First-principles data

Formula, Space group, System, Method, "r_min(Ag–N), charge state q = -2 [angstrom]", "Ag displacement from the ideal lattice site, charge state -2 [angstrom]", "r_min(Ag–N), charge state q = -3 [angstrom]", "Ag displacement from the ideal lattice site, charge state -3 [angstrom]"
silicon carbodiimide nitride (Si2CN4), "Aea2, orthorhombic", Ag on the Si site, HSE06 hybrid DFT, 2.04, 0.64, 2.15, 0.79